- bare diamond(100), with symmetric dimers (2×1), surface C atom (bonded to 3 C, and to Al of the adsorbate; 0.1 Å above the adsorbate-free surface's top heavy atom) beside reacted AlMe2Cl (split into CH2AlCl (on C), CH3 (on C) and H (on C)), coverage 0.99 per nm²: r²SCAN+rVV10 (remark: other products may be lower) length of the shortest carbon–carbon bond 1.52 angstrom, largest bond length d(C–C) 1.65 angstrom, C–Al bond length to the adsorbate 1.96 angstrom
- O-precovered Ru(0001) (0.25 ML, hcp sites, 2×2), C atom (bonded to 4 C; one of 2 alike) of intact adsorbed 2,2,6,6-tetramethyl-3,5-heptanedione (enol), surface coverage 0.57 nm⁻²: r²SCAN+rVV10 length of the shortest carbon–carbon bond 1.51 angstrom, largest bond length d(C–C) 1.54 angstrom, height relative to the topmost heavy atom of the surface before adsorption 3.2 angstrom